{"compound": "BaCl8Tl2U", "space_group": "Pmmm", "method": "r2SCAN+rVV10", "hole mass (along a) [m_e]": 2.0, "hole mass (along b) [m_e]": 3.6, "hole mass (along c) [m_e]": 5.7}
{"compound": "Ag4BrCl2F", "space_group": "Pmn21", "method": "r2SCAN+rVV10", "hole mass (along c) [m_e]": 0.45, "hole mass (along b) [m_e]": 2.3, "hole mass (along a) [m_e]": 6.9}